{"formula": "Sb2Si3O9", "sg": "P6_3/m", "xc": "DD-RSH-CAM with spin-orbit coupling", "offset of the lowest direct gap above the band gap calculated with DD-RSH-CAM [eV]": 0.28}
{"formula": "4H-SiC", "xc": "DD-RSH-CAM", "offset of the lowest direct gap above the band gap calculated with DD-RSH-CAM [eV]": 1.24}
{"formula": "ZrSnO4", "sg": "P2/c", "xc": "DD-RSH-CAM with spin-orbit coupling", "offset of the lowest direct gap above the band gap calculated with DD-RSH-CAM [eV]": 0.06}
{"formula": "CdZn4Te4Se", "sg": "Imm2", "xc": "DD-RSH-CAM with spin-orbit coupling", "offset of the lowest direct gap above the band gap calculated with DD-RSH-CAM [eV]": 0.00}
{"formula": "stannite CuZn2GaSe4", "xc": "DD-RSH-CAM with spin-orbit coupling", "offset of the lowest direct gap above the band gap calculated with DD-RSH-CAM [eV]": 0.00}
{"formula": "LaAgOS", "sg": "P4/nmm", "xc": "DD-RSH-CAM with spin-orbit coupling", "offset of the lowest direct gap above the band gap calculated with DD-RSH-CAM [eV]": 0.00}
{"formula": "Ag2CdSiTeSe3", "sg": "Cm", "xc": "DD-RSH-CAM with spin-orbit coupling", "offset of the lowest direct gap above the band gap calculated with DD-RSH-CAM [eV]": 0.02}
{"formula": "CaWN3", "sg": "C2/m", "xc": "DD-RSH-CAM with spin-orbit coupling", "offset of the lowest direct gap above the band gap calculated with DD-RSH-CAM [eV]": 0.03}
{"formula": "NaAlSiO4", "sg": "P213", "xc": "DD-RSH-CAM", "offset of the lowest direct gap above the band gap calculated with DD-RSH-CAM [eV]": 0.05}
{"formula": "BiO2", "sg": "C2/c", "xc": "DD-RSH-CAM with spin-orbit coupling", "offset of the lowest direct gap above the band gap calculated with DD-RSH-CAM [eV]": 0.05}
{"formula": "NaSi", "sg": "C2/c", "xc": "DD-RSH-CAM", "offset of the lowest direct gap above the band gap calculated with DD-RSH-CAM [eV]": 0.10}
{"formula": "LaHfSbO6", "sg": "P312", "xc": "DD-RSH-CAM with spin-orbit coupling", "offset of the lowest direct gap above the band gap calculated with DD-RSH-CAM [eV]": 0.04}
{"formula": "BaBi2O4", "sg": "C2/m", "xc": "DD-RSH-CAM with spin-orbit coupling", "offset of the lowest direct gap above the band gap calculated with DD-RSH-CAM [eV]": 0.08}
{"formula": "Tl2HgSnSe4", "sg": "I-42m", "xc": "DD-RSH-CAM with spin-orbit coupling", "offset of the lowest direct gap above the band gap calculated with DD-RSH-CAM [eV]": 0.00}
{"formula": "double perovskite NaLaMgWO6", "sg": "C2/m", "xc": "DD-RSH-CAM with spin-orbit coupling", "offset of the lowest direct gap above the band gap calculated with DD-RSH-CAM [eV]": 0.05}
{"formula": "MgCdZn2Te4", "sg": "I-4", "xc": "DD-RSH-CAM with spin-orbit coupling", "offset of the lowest direct gap above the band gap calculated with DD-RSH-CAM [eV]": 0.00}